First-principles data

Al2F7Na in Cmcm, No. 63
functional: r2SCAN meta-GGA
cell volume per atom: 11.7 Å3/atom

magnesium azide in I4_1/amd, No. 141
functional: r2SCAN meta-GGA
cell volume per atom: 55.6 Å3/atom

bismuth tellurochloride in P6_3mc, No. 186, gap: HSE06, wavelength: 589, thickness: 500
functional: r2SCAN+D4 with independent particles and HSE06's gap, where absorption reaches 1 per μm
remark: by direct transitions alone, 0.32 eV above the indirect gap
E(α = 1 μm⁻¹): 2.15 eV

SiBO3 in R-3c
functional: DFT (PBE)
formation enthalpy: -1.73 eV per atom

MgO3V in Cmcm, No. 63
functional: r2SCAN+U
formation enthalpy: -2.75 eV per atom

Ni3UO6 in I4/mmm
functional: r2SCAN+U
largest atomic magnetic moment: 1.67 μ_B
magnetization: 0.00 T
min(E_non-FM) − E_FM: -85 meV per magnetic atom

O6W2Zn in P4_2/mnm, No. 136
functional: r2SCAN meta-GGA
net spin moment: 0.00 Bohr magnetons per atom

Al2B3NO6 in R3m, No. 160
functional: HSE06 hybrid DFT
theoretical VBM–CBM gap: 7.81 eV

UTa4Si3 in I4/mcm
functional: DFT (PBE)
largest atomic magnetic moment: 0.45 μ_B
magnetization: 0.05 T
unsigned degree of spin polarisation at E_F: 35 %
min(E_non-FM) − E_FM: 2 meV per magnetic atom

Li3NaO4Ti in Fmm2, No. 42
functional: r2SCANh
net spin moment: 0.00 Bohr magnetons per atom

CeN5Zr4 in R-3m, No. 166
functional: DFT (PBE)
formation enthalpy: -1.70 eV per atom

B2Co3W4 in Cmmm, No. 65
functional: r2SCAN meta-GGA
cell volume per atom: 11.8 Å3/atom

B2 CuSc
functional: DFT (PBE)
crystallographic density D_x: 5.21 g cm⁻³
E_hull (compound itself excluded from the hull): -48 meV/atom
cohesion energy: 4.11 eV per atom
DOS at E_F: 0.66 per eV per atom

AsF8Mn in C2, No. 5
functional: r2SCAN+U+rVV10
largest atomic magnetic moment: 3.13 μ_B
magnetization: 0.00 T
min(E_non-FM) − E_FM: -1 meV per magnetic atom

Sc2NiAs in Pnma
functional: r2SCAN meta-GGA
formation enthalpy: -0.95 eV per atom

Ni3PdS4 in P42/m
functional: r2SCAN meta-GGA
crystallographic density D_x: 5.63 g cm⁻³
E_hull (compound itself excluded from the hull): 103 meV/atom
cohesion energy: 4.12 eV per atom
DOS at E_F: 0.10 per eV per atom